First-principles data

1. ruthenium(III) iodide (P-31m, no. 162), sheet, 2-layer: r2SCAN density of electronic states g(E) within roughly 0.2 eV on either side of the Fermi level 0.737 states/eV per atom, spin polarization around the Fermi energy -85.80 %, maximum local spin moment 0.661 Bohr magnetons
2. C54 titanium digermanide(001), 10.9 Å thick layer: WC density of electronic states g(E) within roughly 0.2 eV on either side of the Fermi level 0.737 states/eV per atom
3. RbO2F2(100) (C2/m, no. 12), 10.0 Å thick layer: MS-B86bl density of electronic states g(E) within roughly 0.2 eV on either side of the Fermi level 0.566 states/eV per atom
4. lanthanum yttrium copper silicide (LaYCu2Si2) (P-3m1, no. 164), (11-20) surface, 8.3 Å thick layer: PBEsol (remark: doubtful: the cells may differ in a second way, such as a distortion that only some of them made, so their differences needn't come from the stated change) density of electronic states g(E) within roughly 0.2 eV on either side of the Fermi level 0.428 states/eV per atom
5. CsCl-type PtSc(110), 9.2 Å thick layer: PBEsol density of electronic states g(E) within roughly 0.2 eV on either side of the Fermi level 0.458 states/eV per atom
6. Sc-Au-In compound Sc4Au3In (R-3m, no. 166): r2SCAN density of electronic states g(E) within roughly 0.2 eV on either side of the Fermi level 0.666 states/eV per atom
7. palladium selenide (Pd5Se) (C2/m, no. 12): HISS density of electronic states g(E) within roughly 0.2 eV on either side of the Fermi level 0.487 states/eV per atom
8. Ca-Y-Pt-Sn compound CaYPt4Sn2 (P-6m2, no. 187), (11-20) surface, 6.8 Å thick layer: PBEsol (remark: doubtful) density of electronic states g(E) within roughly 0.2 eV on either side of the Fermi level 0.531 states/eV per atom
9. niobium chromium silicide (Nb4CrSi3) (I4/mcm, no. 140), (101) surface, 10.9 Å thick layer: HSE06 density of electronic states g(E) within roughly 0.2 eV on either side of the Fermi level 0.400 states/eV per atom
10. Sr-Mg-Zn-Ga compound SrMgZnGa2 (I-4m2, no. 119), (100) surface, 6.5 Å thick layer: r²SCAN+D3(BJ)-ATM density of electronic states g(E) within roughly 0.2 eV on either side of the Fermi level 0.579 states/eV per atom
11. Ca2AuGa (P4/mmm), (110) surface, 5.0 Å film: HSE06 (remark: doubtful) density of electronic states g(E) within roughly 0.2 eV on either side of the Fermi level 0.324 states/eV per atom
12. Sr-Au compound Sr2Au (Pnnm, no. 58), (001) surface, 4.5 Å thick layer: HSE06 density of electronic states g(E) within roughly 0.2 eV on either side of the Fermi level 0.729 states/eV per atom